First-principles data

cesium lead indium chloride (CsPbInCl6) (space group P312), (0001)-plane biaxial strain: +0.75% by MACE-MPA-0 (machine-learned potential) => average volume per atom 40.0 A^3/atom
Lu2Cu2SrPbS6 (space group Amm2) by r2SCAN+rVV10 => average volume per atom 20.7 A^3/atom
Ti-Zn-Cd compound TiZnCd2 (space group P4/mmm) by SevenNet-l3i5 (machine-learned potential) => average volume per atom 18.5 A^3/atom
calcium cadmium aluminum germanide (CaCdAl4Ge2) (space group R-3m) by r2SCAN => average volume per atom 21.2 A^3/atom
In4BNP4 (space group R3m) by PET-OMat-S (machine-learned potential) => average volume per atom 21.2 A^3/atom
Nb-W compound NbW8 (space group I4/mmm) by GFN1-xTB (tight binding) => average volume per atom 16.8 A^3/atom
cesium nickel telluride (Cs2NiTe2) (space group C2/m) by MACE-MPA-0 (machine-learned potential) => average volume per atom 38.1 A^3/atom
scandium copper antimonide (ScCu5Sb) (space group P4/mmm) by r2SCAN => average volume per atom 15.7 A^3/atom
Ag-Hg compound Ag3Hg (space group Pm-3m) by PBEsol => average volume per atom 17.6 A^3/atom
CH4 (space group I-43m), at 1 GPa by LDA (remark: doubtful: the pseudopotential, basis or grid may have caused an error) => average volume per atom 6.9 A^3/atom
CaCdPH (space group P63mc), (0001)-plane biaxial strain: -2% by r2SCAN-L => average volume per atom 18.6 A^3/atom
Ca2Zn3S3Te2 (space group R3m) by r2SCAN => average volume per atom 27.9 A^3/atom